Simulation summary

W2NbCN2 (Pm) / PET-MAD-S 1.6 (machine-learned potential) / lowest zone-center optical phonon frequency (negative if imaginary): 131.3 1/cm